1. O at the Σ11 (113)[1-10] STGB of Cu (fcc), interstitial, 1.18 solute atoms per nm²: PBEsol + Landauer transport (remark: the same calculation in r2SCAN missed its lab check on pure metals' clean boundaries; may not be converged) solute-induced increase in specific grain boundary resistance 0.109 fΩ m², AR 0.174 fΩ m², mean electron reflectance 16.5 %, ballistic Landauer conductance per unit area 0.9493 ×10¹⁵ S/m²
2. Mo at the symmetric tilt GB in hcp Ru with boundary plane (11-24) and tilt axis [1-100], substituting for Ru, 3.1 solute atoms per nm²: LAK + Landauer transport (remark: the same calculation in r2SCAN missed its lab check on pure metals' clean boundaries; may not be converged) solute-induced increase in specific grain boundary resistance 0.010 fΩ m², AR 0.759 fΩ m², mean electron reflectance 57.3 %, ballistic Landauer conductance per unit area 0.7550 ×10¹⁵ S/m²
3. Mg_Al at the Σ5(310)[001] STGB in NiAl (CsCl structure), 3.86 solute atoms per nm²: r2SCAN + Landauer transport (remark: this method missed its lab check on pure metals' clean boundaries; may not be converged) solute-induced increase in specific grain boundary resistance 0.022 fΩ m², AR 0.597 fΩ m², mean electron reflectance 37.4 %, ballistic Landauer conductance per unit area 0.6267 ×10¹⁵ S/m²
4. silicon on the Sc sublattice at the Σ5 (310)[001] symmetric tilt grain boundary in L1₂-ordered Al3Sc, 1.89 solute atoms per nm²: LAK + Landauer transport (remark: the same calculation in r2SCAN missed its lab check on pure metals' clean boundaries; the solute changed the boundary's structure; may not be converged) solute-induced increase in specific grain boundary resistance 0.090 fΩ m², AR 1.90 fΩ m², mean electron reflectance 52.3 %, ballistic Landauer conductance per unit area 0.2752 ×10¹⁵ S/m²
5. interstitial C at the asymmetric 48.9° Σ51 (1 -4 0)/(-10 -2 7) grain boundary in bcc Mo, site ranked 117 of 123 from the most stable by a learned potential, 0.81 solute atoms per nm²: PBEsol + Landauer transport (remark: the same calculation in r2SCAN missed its lab check on pure metals' clean boundaries) solute-induced increase in specific grain boundary resistance 0.026 fΩ m², AR 1.01 fΩ m², average electron reflection coefficient, incident from the (1 -4 0) grain 56.9 %, average electron reflection coefficient, incident from the (-10 -2 7) grain 54.7 %, ballistic Landauer conductance per unit area 0.5536 ×10¹⁵ S/m²
6. C at the Σ7(321)[-111] symmetric tilt GB in fcc Ir, interstitial, 1.21 solute atoms per nm²: PBEsol + Landauer transport (remark: the same calculation in r2SCAN missed its lab check on pure metals' clean boundaries; may not be converged) solute-induced increase in specific grain boundary resistance -0.055 fΩ m², AR 0.669 fΩ m², mean electron reflectance 57.4 %, ballistic Landauer conductance per unit area 0.8592 ×10¹⁵ S/m²
7. N at the asymmetric 82° grain boundary (-1 3 -2)/(-1 0 1) in C54 TiSi2, lowest arrangement found, 4.97 solute atoms per nm², with a the shortest axis and c the longest: PBEsol + Landauer transport (remark: the same calculation in r2SCAN missed its lab check on pure metals' clean boundaries; the solute changed the boundary's structure; a lower structure may exist) solute-induced increase in specific grain boundary resistance 0.23 fΩ m², AR 2.24 fΩ m², average electron reflection coefficient, incident from the (-1 3 -2) grain 58.3 %, average electron reflection coefficient, incident from the (-1 0 1) grain 59.4 %, ballistic Landauer conductance per unit area 0.2621 ×10¹⁵ S/m²
8. Σ3 (111)[1-10] symmetric tilt grain boundary of CsCl-structured RuAl with substitutional Cu on Al sites, 3.24 solute atoms per nm²: PBEsol + Landauer transport (remark: the same calculation in r2SCAN missed its lab check on pure metals' clean boundaries; may not be converged) solute-induced increase in specific grain boundary resistance -0.25 fΩ m², AR 1.25 fΩ m², mean electron reflectance 63.4 %, ballistic Landauer conductance per unit area 0.5078 ×10¹⁵ S/m²
9. H at the Σ11 (113)[1-10] symmetric tilt grain boundary in fcc Rh, interstitial, 8.35 solute atoms per nm²: PBEsol + Landauer transport (remark: the same calculation in r2SCAN missed its lab check on pure metals' clean boundaries) solute-induced increase in specific grain boundary resistance 0.037 fΩ m², AR 0.238 fΩ m², mean electron reflectance 35.9 %, ballistic Landauer conductance per unit area 1.505 ×10¹⁵ S/m²
10. Mn substituting for Cu at the (101)[010] symmetric tilt grain boundary in θ-CuAl2, 4.34 solute atoms per nm²: LDA + Landauer transport (remark: the same calculation in r2SCAN missed its lab check on pure metals' clean boundaries; a lower structure of the clean boundary exists; the solute hardly binds there; the solute's site lies off the boundary plane; the functionals differ widely on the added resistance; what a magnetic solute adds depends strongly on the functional; the functionals differ on the solute's moment; may not be converged) solute-induced increase in specific grain boundary resistance 0.714 fΩ m², AR 1.34 fΩ m², mean electron reflectance 57.9 %, ballistic Landauer conductance per unit area 0.4318 ×10¹⁵ S/m²
11. interstitial B at the Σ11 (113)[1-10] symmetric tilt grain boundary in fluorite CoSi2, 1.07 solute atoms per nm²: LAK + Landauer transport (remark: the same calculation in r2SCAN missed its lab check on pure metals' clean boundaries; may not be converged) solute-induced increase in specific grain boundary resistance 0.45 fΩ m², AR 2.51 fΩ m², mean electron reflectance 66.6 %, ballistic Landauer conductance per unit area 0.2650 ×10¹⁵ S/m²